Calculated properties

At the PBEsol on HSE06 geometries level, Sc on Hf's site next to a vacancy of O in HfO2 [Pca21] (charge +2, spin 1/2, on the O site with 3 Hf at a mean 2.10 Å, about C1 symmetry, nucleus: Hf with 7 O at 2.09 to 2.20 Å, 2.15 Å from the atom with the most spin) (remark: the electron may be partly the host's own; the isotropic part lacks core polarization) shows an isotropic component of the ¹⁷⁷Hf hyperfine tensor of -14.4 MHz and an axial part (A∥ − A_iso)/2 of the ¹⁷⁷Hf hyperfine tensor of -0.51 MHz.